La2Pd3AuSb4 (C222); r2SCAN meta-GGA; D(E) averaged from about 0.4 eV below to about 0.4 eV above E_F: 0.360 states/eV per atom
Ti6N5 (C2/m); DFT (PBEsol); D(E) averaged from about 0.4 eV below to about 0.4 eV above E_F: 0.404 states/eV per atom; VRH shear modulus G: 163.2 GPa; isotropic Young's modulus in the Voigt–Reuss–Hill (VRH) scheme: 401.9 GPa; Poisson's ratio (Hill): 0.232; speed of sound (longitudinal, polycrystalline): 9.361 km s⁻¹; polycrystalline shear wave velocity: 5.533 km s⁻¹
TaW3S2Se6 (P3m1); sX-LDA; D(E) averaged from about 0.4 eV below to about 0.4 eV above E_F: 0.174 states/eV per atom
CrPt3 (I4/mmm), neutral vacancy on the chromium sublattice, 32-atom cell; DFT (PBEsol); D(E) averaged from about 0.4 eV below to about 0.4 eV above E_F: 1.136 states/eV per atom; spin polarisation of the electronic states near the Fermi level: 4.02 %; net μ_spin per cell: 2.697 μ_B; largest single-site spin moment (m_max): 2.438 μ_B